With PBE0-D3(BJ), we obtain for the gas-phase reaction [V(NCO)4]2 → 2 V(NCO)4 (remark: not checked against measurements; a ground state's spin is unsure) a ΔH_diss at 298 K of 58.5 kJ/mol and an entropy change of the reaction at 298 K and 1 bar of 251 J/(mol K). With ωB97M(2)//PBE0-D3(BJ), we obtain for the gas-phase reaction [Sc(iPr)3]2 → 2 Sc(iPr)3 (remark: not checked against measurements) a ΔH_diss at 298 K of 200.4 kJ/mol. Calculations on the gas-phase reaction [Sn(OiPr)2]2 → 2 Sn(OiPr)2 with ωB97M(2)//PBE0-D3(BJ) (remark: not checked against measurements) yield a ΔH_diss at 298 K of 168.8 kJ/mol. With PBE0-D3(BJ), we obtain for the gas-phase reaction [GaMe2Cl]2 → 2 GaMe2Cl a ΔH_diss at 298 K of 107.7 kJ/mol and an entropy change of the reaction at 298 K and 1 bar of 181 J/(mol K). Calculations on the gas-phase reaction [ZnMeI]2 → 2 ZnMeI with PBE0-D3(BJ) (remark: not checked against measurements) yield a ΔH_diss at 298 K of 58.6 kJ/mol and an entropy change of the reaction at 298 K and 1 bar of 116 J/(mol K). Calculations on the gas-phase reaction [Lu(OiPr)3]2 → 2 Lu(OiPr)3 with PBE0-D3(BJ) (remark: not checked against measurements) yield a ΔH_diss at 298 K of 308.7 kJ/mol and an entropy change of the reaction at 298 K and 1 bar of 281 J/(mol K). With r2SCAN-D4//PBE0-D3(BJ), we obtain for the gas-phase reaction [MoF5]2 → 2 MoF5 (remark: not checked against measurements; a ground state's spin is unsure) a ΔH_diss at 298 K of 116.0 kJ/mol. Calculations on the gas-phase reaction [GaH2(NEtMe)]2 → 2 GaH2(NEtMe) with r2SCAN-D4//PBE0-D3(BJ) (remark: not checked against measurements) yield a ΔH_diss at 298 K of 187.7 kJ/mol.